Simulation summary

Cu3Mn2Ta2O12 in Pn-3, (100) surface by r2SCAN+U (remark: may be polar) → E_surf 1.42 J/m²
(213)-oriented Ru₂NbSn surface in I4/mmm, tetragonal by r²SCAN → E_surf 1.82 J/m²